DFT results

- RuNiCu (I4mm): SevenNet-0 (machine-learned potential) volume 12.2 Å³ per atom
- tetragonal Fe₃Ni₂ (#139): GGA-PBEsol density of states within about 0.4 eV of the Fermi level 0.917 states/eV per atom, spin polarisation near the Fermi level -5.48 %, highest zone-centre vibration of the computed cell 322.1 cm⁻¹, largest spin moment on one atom 2.553 μB; vs lab value: Fe0.6Ni0.4 (alloy, Fm-3m): ordered moment = 2.44 μB (polycrystal, for Fe, 298 K, disordered, neutron scattering)
- monoclinic fluorosulfuryl azide (N₃SO₂F) (#9), pressurized to 1 GPa: r2SCAN+D3(BJ) (remark: without LO-TO splitting) highest zone-center phonon 2286 cm⁻¹
- tetragonal Sr₂CaMgO₄ (#119): r2SCAN+D3(BJ) formation energy -2.95 eV per atom